DFT-r2SCAN predicts that Sc(Zr) (11-fold site) in AuBi2Zr6 in No. 157 (sublattice concentration 1/18) has a lattice parameter along the a axis of 7.918 Å, a lattice parameter c of 3.838 Å, an average bond length at the dopant site (11 nearest neighbors) of 3.245 Å and a lattice volume change on a per-atom basis of 0.146 %. DFT-HSE06 gives Pb2HgS3 in C2/m a lattice parameter along the a axis of 12.49 Å, a b of 6.051 Å, a lattice parameter c of 4.248 Å, a calculated density of 7.569 g/cc, a mean distance to the closest neighbouring atom of 2.578 Å and a lattice parameter β (conventional cell) of 103.6 degrees. DFT-r2SCAN gives MoTaW4 in No. 11 a lattice parameter along the a axis of 5.524 Å, a b of 4.497 Å and a lattice parameter c of 7.799 Å. DFT-r2SCAN predicts that CaAu2AgAl2 in P-3m1 has a lattice parameter along the a axis of 4.416 Å, a lattice parameter c of 7.016 Å, a calculated density of 8.350 g/cc, a mean distance to the closest neighbouring atom of 2.721 Å and a shortest nearest-neighbor distance of 2.566 Å. DFT-r2SCAN gives Si2Sn3 in No. 44 a lattice parameter along the a axis of 4.306 Å, a b of 21.71 Å, a lattice parameter c of 6.062 Å, a calculated density of 4.833 g/cc, a mean distance to the closest neighbouring atom of 2.561 Å and an average distance from Si to its 4 nearest neighbors of 2.525 Å. DFT-r2SCAN predicts that Be(Cr) (12-fold site) in A15 elemental chromium (sublattice concentration 1/32) has a lattice parameter along the a axis of 4.494 Å, an average bond length at the dopant site (12 nearest neighbors) of 2.480 Å and a lattice volume change on a per-atom basis of -0.996 %. DFT-PBEsol gives Ti4MnSe8 in R-3m a lattice parameter along the a axis of 7.002 Å and a lattice parameter c of 18.74 Å. DFT-r2SCAN gives Sb substituting for Ge in Ca5GaGe2 in I4/mcm (1 in 8) a lattice parameter along the a axis of 7.755 Å, a lattice parameter c of 15.12 Å, a mean distance between the dopant and the closest atom of 2.687 Å and a lattice volume change on a per-atom basis of 1.123 %.